First-principles data

With transition-state theory on ωB97M-V//r2SCAN+rVV10, we obtain for the reaction Hf(NEtMe)4 → HfC12H32N4(H)* (in which the surface's O-H bond parts, with what it took from the surface in brackets; Hf(NEtMe)4 = tetrakis(ethylmethylamido)hafnium) at a full inhibitor layer of bis(dimethylamino)dimethylsilane (bound by SiMe2(NMe2)2 + H* → SiC4H12N* + C2H7N; 1.7 per nm²) on amorphous HfO2 with 6.7 OH per 100 Å² of surface (1.19 nm² cell, gas at 10 Pa) (remark: not checked against measurements; a product has no bond to the surface, and might desorb; one patch of a glass that a learned potential made; the product can fall back, so it assumes a further step that takes 1 s; with estimated vibrations) a log10 of the net rate per site in s⁻¹, ignoring competing reactions (150 °C) of -8.4, a log10 of the net rate per site in s⁻¹, ignoring competing reactions (250 °C) of -10.3 and a log10 of the net rate per site in s⁻¹, ignoring competing reactions (350 °C) of -11.6.

Calculations on the reaction Co(CO)3(NO) → Co(CO)3(NO)* (between the inhibitors) at a full inhibitor layer of (dimethylamino)trimethylsilane (bound by SiMe3(NMe2) → SiC5H14N* + ½ H2; 1.9 per nm²) on bare Ru(0001) (1.57 nm² cell, gas at 10 Pa) with transition-state theory on rev-vdW-DF2//r2SCAN+rVV10 (remark: not checked against measurements; from a constrained structure, not a true saddle; the inhibitors move aside, over an unknown barrier; the top may be a constrained point on the way into the layer; with estimated vibrations) yield a log10 of the net rate per site in s⁻¹, ignoring competing reactions (150 °C) of -8.9, a log10 of the net rate per site in s⁻¹, ignoring competing reactions (250 °C) of -7.4 and a log10 of the net rate per site in s⁻¹, ignoring competing reactions (350 °C) of -6.3.

Calculations on the reaction Ru(dmbd)(CO)3 → Ru(dmbd)(CO)2* + CO (Ru(dmbd)(CO)3 = tricarbonyl(2,3-dimethylbutadiene)ruthenium) on bare amorphous Al2O3 (1.11 nm² cell, gas at 10 Pa) with transition-state theory on ωB97M-V//r2SCAN+rVV10 (remark: r2SCAN+rVV10 missed its lab check on sticking probabilities; one patch of a glass that a learned potential made) yield a Arrhenius activation energy of the reaction from the adsorbed state (250 °C) of 1.45 eV, a log10 of the rate constant of the reaction from the adsorbed state in s⁻¹ (250 °C) of -0.4, a log10 of the reverse rate constant in s⁻¹ (250 °C) of 6.9 and a log10 of the reaction probability per collision (250 °C) of -9.7.

With transition-state theory on rev-vdW-DF2//r2SCAN+rVV10, we obtain for the reaction [C4H4N]* + Mo(CO)6 → [C4H4N]Mo(CO)5* + CO at a full inhibitor layer of pyrrole (bound by pyrrole → C4H4N* + ½ H2; 3.9 per nm²) on bare (100) face of TiN (1.78 nm² cell, gas at 10 Pa) (remark: not checked against measurements; an unconfirmed saddle; with estimated vibrations) a Arrhenius activation energy of the reaction from the adsorbed state (250 °C) of 1.27 eV, a log10 of the rate constant of the reaction from the adsorbed state in s⁻¹ (250 °C) of 0.9 and a log10 of the reaction probability per collision (250 °C) of -14.8.

With transition-state theory on HSE06-D3(BJ)//r2SCAN+rVV10, we obtain for the reaction Ru(PhEt)* + H2 → Ru(PhEt)(H2) (which leaves the surface, with the co-reactant's H-H bond parted) on amorphous Si3N4 with 4.3 NH2 and 4.3 NH per nm², carrying the product of Ru(PhEt)(Et-chd) → Ru(PhEt)* + Et-chd (1.16 nm² cell, gas at 10 Pa) (remark: not checked against measurements; a higher saddle may lie on the way; a lower path may exist; a spin crossing wasn't calculated; an upper limit; includes a rearrangement of the surface; its edge-sharing tetrahedra may be unusually reactive; its electronic state is in doubt; one patch of a glass that a learned potential made; the precursor's own reaction is doubtful; the reference surface relaxed to a lower form; the slab has a lower form; the surface rearranged as it relaxed) a Arrhenius activation energy of the reaction from the adsorbed state (250 °C) of 0.54 eV and a log10 of the rate constant of the reaction from the adsorbed state in s⁻¹ (250 °C) of 5.5.

Calculations on tetrakis(dimethylamido)hafnium adsorbed on a full inhibitor layer of 3-hexyne (bound by hexyne + H* → C6H11*; 2.7 per nm²) on native oxide of tungsten, modeled as amorphous WO3 with 4.1 OH per nm² (1.46 nm² cell) with transition-state theory on HSE06-D3(BJ)//r2SCAN+rVV10 (remark: not checked against measurements; a structure isn't fully relaxed; one patch of a glass that a learned potential made; with estimated vibrations) yield a log10 of the rate constant of molecular desorption in s⁻¹ (150 °C) of 12.0.

Calculations on the reaction O-H* + Ru(EtCp)2 → O-Ru(EtCp)* + EtCpH (Ru(EtCp)2 = bis(ethylcyclopentadienyl)ruthenium) at a full inhibitor layer of phenylphosphonic acid (bound by PhPO3H2 + OH* → PC6H6O3* + H2O; 3.4 per nm²), less one molecule per cell, on amorphous SiO2 with 4.1 OH per 100 Å² of surface (1.45 nm² cell) with ωB97M-V//r2SCAN+rVV10 (remark: not checked against measurements; from a constrained structure, not a true saddle; one patch of a glass that a learned potential made; the slab has a lower form) yield a transition-state energy (relative to the separated reactants) of 1.53 eV and an activation barrier (from the adsorbed state) of 2.52 eV.

Calculations on the reaction Hf(NMe2)4 → C8H23HfN4* + H* (by C-H scission; Hf(NMe2)4 = tetrakis(dimethylamido)hafnium) at a full inhibitor layer of aniline (bound by aniline → aniline*; 1.3 per nm²), less one molecule per cell, on Ir (111), bare (1.59 nm² cell, gas at 10 Pa) with transition-state theory on r2SCAN+rVV10 (remark: not checked against measurements; assumes that the H is carried off; with estimated vibrations) yield a log10 of the net rate per site in s⁻¹, ignoring competing reactions (150 °C) of 4.1, a log10 of the net rate per site in s⁻¹, ignoring competing reactions (250 °C) of 4.1 and a log10 of the net rate per site in s⁻¹, ignoring competing reactions (350 °C) of 4.0.